First-principles data

* barium zincate (BaZnO2) [P3121, trigonal], carriers: holes: hybrid DFT (HSE06) m_h* in the lightest direction (HSE06) 3.92 mₑ, HSE06 hole effective mass along the heaviest direction 4.61 mₑ, assured m*_DOS,h (HSE06) 3.78 mₑ, p-type Fermi surface complexity factor calculated with the HSE06 hybrid functional 1.3, assured hole Fermi surface complexity factor (HSE06) 1.3, min[E_VB1(k) − E_VB2(k)] for the top two valence bands near the VBM (HSE06) 0.01 eV
* strontium tin selenide (SrSn3Se4) [R-3m, rhombohedral], carriers: holes: hybrid DFT (HSE06) m_h* in the lightest direction (HSE06) 0.15 mₑ, HSE06 hole effective mass along the heaviest direction 0.25 mₑ, assured m*_DOS,h (HSE06) 0.16 mₑ, p-type Fermi surface complexity factor calculated with the HSE06 hybrid functional 0.9, assured hole Fermi surface complexity factor (HSE06) 0.9, min[E_VB1(k) − E_VB2(k)] for the top two valence bands near the VBM (HSE06) 1.17 eV
* thortveitite-type cadmium pyroarsenate [C2/m, monoclinic], carriers: holes: hybrid DFT (HSE06) m_h* in the lightest direction (HSE06) 0.95 mₑ, HSE06 hole effective mass along the heaviest direction 8.81 mₑ, assured m*_DOS,h (HSE06) 2.26 mₑ, p-type Fermi surface complexity factor calculated with the HSE06 hybrid functional 2.2, assured hole Fermi surface complexity factor (HSE06) 2.0, min[E_VB1(k) − E_VB2(k)] for the top two valence bands near the VBM (HSE06) 0.38 eV
* AsBBa3O3 [P63/mmc, hexagonal], carriers: holes: hybrid DFT (HSE06) m_h* in the lightest direction (HSE06) 0.26 mₑ, HSE06 hole effective mass along the heaviest direction 4.35 mₑ, assured m*_DOS,h (HSE06) 3.03 mₑ, p-type Fermi surface complexity factor calculated with the HSE06 hybrid functional 11.5, assured hole Fermi surface complexity factor (HSE06) 9.5, min[E_VB1(k) − E_VB2(k)] for the top two valence bands near the VBM (HSE06) 0.30 eV
* ZrCuSiAs-type AsLaMnO [P4/nmm, tetragonal], carriers: holes: hybrid DFT (HSE06) (remark: without spin-orbit coupling) m_h* in the lightest direction (HSE06) 0.45 mₑ, HSE06 hole effective mass along the heaviest direction 7.17 mₑ, assured m*_DOS,h (HSE06) 2.21 mₑ, p-type Fermi surface complexity factor calculated with the HSE06 hybrid functional 6.3, assured hole Fermi surface complexity factor (HSE06) 6.3, min[E_VB1(k) − E_VB2(k)] for the top two valence bands near the VBM (HSE06) 0.00 eV
* CuCd2GaTe4 [I-4], carriers: holes: hybrid DFT (HSE06) m_h* in the lightest direction (HSE06) 0.45 mₑ, HSE06 hole effective mass along the heaviest direction 0.47 mₑ, assured m*_DOS,h (HSE06) 0.69 mₑ, p-type Fermi surface complexity factor calculated with the HSE06 hybrid functional 1.8, assured hole Fermi surface complexity factor (HSE06) 1.8, min[E_VB1(k) − E_VB2(k)] for the top two valence bands near the VBM (HSE06) 0.00 eV
* Ag2HgSnTe2Se2 [C2], carriers: holes: hybrid DFT (HSE06) m_h* in the lightest direction (HSE06) 0.27 mₑ, HSE06 hole effective mass along the heaviest direction 0.76 mₑ, assured m*_DOS,h (HSE06) 0.39 mₑ, p-type Fermi surface complexity factor calculated with the HSE06 hybrid functional 0.9, assured hole Fermi surface complexity factor (HSE06) 0.9, min[E_VB1(k) − E_VB2(k)] for the top two valence bands near the VBM (HSE06) 0.07 eV
* calcium hafnium nitride (CaHfN2) [R-3m, rhombohedral], carriers: holes: hybrid DFT (HSE06) m_h* in the lightest direction (HSE06) 0.39 mₑ, HSE06 hole effective mass along the heaviest direction 0.94 mₑ, assured m*_DOS,h (HSE06) 0.47 mₑ, p-type Fermi surface complexity factor calculated with the HSE06 hybrid functional 1.0, assured hole Fermi surface complexity factor (HSE06) 1.0, min[E_VB1(k) − E_VB2(k)] for the top two valence bands near the VBM (HSE06) 0.11 eV